formula  space group  case  method  remark  result
InGaZnO4  P2/m  Hf on In's site next to interstitial O, Ga and Zn ordered in rows, charge -1, on the O site with 1 Zn at 1.98 Å and 3 In at 2.15 to 2.17 Å and the In site with 6 O at 2.15 to 2.21 Å  r²SCAN  such values missed their lab check  initial-state O 1s BE shift vs. the perfect crystal (avg. of 2 atoms, 1.3 Å from defect center) -1.74 eV; initial-state O 1s core-level binding energy shift relative to the pristine crystal for an atom 2.6 Å from the defect center -0.36 eV; initial-state O 1s BE shift vs. pristine bulk (one atom at 2.7 Å from the defect center, lower-valued of 2 distinct environments there) -0.51 eV; initial-state O 1s core-level binding energy shift relative to the pristine crystal for an atom 2.7 Å from the defect center (higher value of 2 inequivalent site types at that distance) -0.37 eV; initial-state O 1s BE shift vs. the perfect crystal (avg. of 2 atoms, 2.8 Å from defect center) -0.46 eV; initial-state O 1s core-level binding energy shift relative to the pristine crystal for an atom 3.1 Å from the defect center 0.02 eV
gas-phase reaction Cu(dmap)2 → Cu(CH3N(CH2)CH2CH(CH3)O) + Hdmap  -  Hdmap: 1-dimethylamino-2-propanol, dmap: 1-dimethylamino-2-propoxide  r2SCAN-D4//PBE0-D3(BJ)  not checked against measurements  ΔH_rxn at 298 K 223.7 kJ/mol
atomic Cu adsorbed on Al-terminated θ-CuAl2(001) precovered with 2.7 Al per nm²  -  1.46 nm² cell  rev-vdW-DF2  this method missed its lab check on clean surfaces  formation energy relative to Cu(s) -0.18 eV
scission of SiClI3* into SiI3* and Cl* on the (100) face of the δ phase of Ni2Si terminated by Ni (axes b < a < c)  -  -  r2SCAN+rVV10//rev-vdW-DF2  the same calculation in rev-vdW-DF2 missed its lab check; DFT didn't follow the whole path  forward barrier E_a,fwd, referenced to the adsorbed reactant 0.12 eV; E_TS relative to the gas-phase reactant -1.95 eV
vapor-phase abstraction reaction of Zn(C2H5)2 with hydrogen atoms producing Zn(C2H4)(C2H5) and H2  -  -  PBE0-D3(BJ)//ωB97X-D3(BJ)  -  heat of reaction ΔH at 298 K -40.3 kJ/mol
gaseous Zr(MeCp)2Me(OMe)  -  name: methoxo(methyl)bis(methylcyclopentadienyl)zirconium  PBE0-D3(BJ)//ωB97X-D3(BJ)  not checked against measurements; the ion is at best metastable  AEA -0.03 eV; vertical detachment energy (VDE) of the anion 0.36 eV
ZrH2Cl2 → ZrH2Cl + Cl (gas phase)  -  -  PBE0-D3(BJ)//ωB97X-D3(BJ)  not checked against measurements; a structure keeps a stray imaginary mode  bond cleavage energy at 0 K 5.17 eV
dried amorphous SiO2, with strained, exposed Si and 1.4 free OH per nm²  -  Xe atom (in FXe; bonded to F, and to O of the surface) of reacted XeF2 (split into FXe (on O) and F (on Si)), coverage 0.69 per nm²  r2SCAN ΔSCF on r2SCAN+rVV10 geometries  not checked against measurements; one small patch, and a learned potential made the glass; the surface is metastable, as it has a lower form; other products may be lower  Xe 3d5/2 BE shift, initial-state part (reference: Xe bonded to 2 F in gas-phase XeF2) -0.01 eV